## Ir (Fm-3m), free-standing 1.73 nm thick (100) film, 9 atomic layers, 300 K, current along [001]
PBEsol + non-self-consistent spin-orbit coupling on rescaled r2SCAN geometries results
remark: not checked against measurements
ballistic conductance per unit width: 33.4 G₀/nm
area-specific ballistic conductance G_bal/A: 1.50 ×10¹⁵ S/m²
ballistic conductance per unit area normalised by its bulk value: 0.770
conductivity ratio σ/σ_bulk assuming equal, constant relaxation times: 0.593